Simulation summary

| formula | system | theory | remark | position of the +2/0 charge transition level relative to the valence-band maximum of 4H-SiC [eV] |
|---|---|---|---|---|
| P on C's site with added H near the interface of SiO2 on the polar faces of 4H-SiC | 3.8 Å into the 4H-SiC from interface 1, the Si face, (0001), of 4H-SiC against SiO2 | hybrid DFT (HSE06) | one site in one model; the passivant doesn't stay bonded at the defect; this method missed its lab check | 1.35 |